DFT results

[rev-vdW-DF2] TaBr* on the N-terminated ε-TaN(101̄1) surface: minimum adsorbate–surface Ta–N distance = 2.00 angstrom, shortest Ta(adsorbate)–Ta(surface) bond length = 2.83 angstrom, internal Ta-Br bond length of the adsorbate = 2.46 angstrom